Computed values

According to LAK on r2SCAN geometries, an O atom (bonded to 2 Ga and 1 Zn; 2.84 Å from the defect) at an O vacancy holding two H (charge +2; as one H on metal and a hydroxyl; the missing O was bonded to 2 In and 1 Ga; nearest metals Ga at 1.7 Å, In at 2.0 Å, In at 2.4 Å, Ga at 3.3 Å and Zn at 3.8 Å) in InGaZnO4 (amorphous, low density, 4.75 g/cm³) (remark: such values missed their lab check; a learned potential made the glass; the sign means little, as η is near 1) has an oxygen-17 quadrupolar coupling C_Q of -4.70 MHz.

According to r2SCAN+rVV10//rev-vdW-DF2, dissociation of adsorbed cyclo[C(CH(CH3)2)CH2CH2CH(CH3)CH2CH2] into cyclo[C(CH(CH3)2)CH2CH2CH(CH3)CH2CH]* and H* on Ru(10-15) (remark: not checked against measurements) has a ΔE_rxn (species adsorbed separately) of -0.75 eV.